Within r2SCAN meta-GGA, Wadsley–Roth titanium niobium oxide is found to have a net magnetization of 0.00 Bohr magnetons per atom.

Within r2SCAN+U, rhombohedral Al3FeO6 (space group R32) is found to have an E_form of -2.95 eV per atom.

Within r2SCAN meta-GGA, Sc3Sn (space group Pm-3n) (remark: the magnetic order is undecided) is found to have a net magnetization of 0.23 Bohr magnetons per atom.

Within r2SCAN+U+rVV10, Tl8Co3Cl14 (space group C2) is found to have a calculated min. direct gap of 2.77 eV.

tetragonal Au2Hf2Ru (space group I4/mmm) was studied in r2SCAN meta-GGA, where its G-modulus equals 61 GPa and its Young modulus equals 165 GPa.

Within r2SCAN+U, SrCoO2 (space group P3121) is found to have a volumetric mass density of 4.87 g cm⁻³ and a decomposition energy (negative if stable) of 23 meV per atom.

orthorhombic K3Pt2RbTe4 (space group Pmmn) was studied in HSE06 hybrid DFT, where its calculated min. direct gap equals 2.20 eV.

Within r2SCAN+rVV10, trigonal Bi9Gd2Mn7 (space group P-3m1) is found to have an E_form of -0.25 eV per atom.

Within HSE06 hybrid DFT, K3(CO3)F (space group R-3c) is found to have a calculated energy band gap of 5.87 eV.

Within r2SCAN+D4, CdCl2-type cadmium bromide is found to have an E_form of -1.06 eV per atom. When it is measured, the formation enthalpy is -316 kJ/mol (298 K).

Within r2SCAN meta-GGA, KOs2O6 (space group Fd-3m) is found to have a net magnetization of 0.00 Bohr magnetons per atom.

Within r2SCAN meta-GGA, Mn2SiO4 (space group Pc) is found to have a net magnetization of 0.00 Bohr magnetons per atom.